First-principles data

According to PBEsol, RbLiRuF₆(112̄0) in P312, #149 (7.9 Å thick layer) has a surface energy σ of 0.7 J m-2. According to SCAN+rVV10, the (101) surface of BaSr2Sc2O6 in I4/mmm (12.0 Å film) (remark: doubtful: it includes the strain energy of another functional's geometry) has a surface energy σ of 0.9 J m-2. At the PBEsol+D3(BJ) level, Rb₂HgO₂(110) in I4/mmm, #139 (11.6 Å thick layer) (remark: doubtful: it includes the strain energy of another functional's geometry) shows a surface energy σ of 0.3 J m-2. At the HSE06 level, MgSc₂Pt₂(100) in P4/mbm, #127 (14.9 Å thick layer) (remark: doubtful: it includes the strain energy of another functional's geometry) shows a surface energy σ of 1.6 J m-2. At the BEEF-vdW level, Cu₂Sn₃(0001) in P6₃/mmc, #194 (18.8 Å thick layer) shows a surface energy σ of 0.5 J m-2. At the r2SCAN level, the (100) surface of MoPt2 in Immm (5.5 Å film) shows a surface energy σ of 2.2 J m-2. According to LDA+U, the (10-10) surface of KFeMo2O8 in P-3m1 (14.8 Å film) (remark: doubtful: it includes the strain energy of another functional's geometry) has a surface energy σ of 2.1 J m-2. At the r2SCAN+rVV10 level, TiAg₂Al(110) in P4/mmm, #123 (8.4 Å thick layer) (remark: doubtful: it includes the strain energy of another functional's geometry) shows a surface energy σ of 1.5 J m-2. At the HSE06 level, Hf₂NbAl(010) in Cmcm, #63 (4.9 Å thick layer) (remark: doubtful: it includes the strain energy of another functional's geometry) shows a surface energy σ of 2.1 J m-2. At the PET-MAD-S 1.6 (machine-learned potential) level, rock-salt lead polonide(001) (16.4 Å thick layer) shows a surface energy σ of 0.2 J m-2. At the PET-OMAD-S (machine-learned potential) level, Ta₈Ru(100) in I4/mmm, #139 (9.7 Å thick layer) shows a surface energy σ of 3.0 J m-2. At the PBEsol level, the (001) surface of Ti5Co6Cu in Immm (18.1 Å film) shows a surface energy σ of 2.3 J m-2.